First-principles data

HSE06@PBE predicts that the (010) GeSiN₂O surface (#9) (11.4-Å-thick slab) has a calculated band gap of 3.7 eV.
HSE06@PBE predicts that the (101̄0) wurtzite zinc sulfide surface (6.6-Å-thick slab) has an ionization energy of 6.8 eV. As measured, ZnS (phase not stated) has an ionisation energy of 7.5 eV.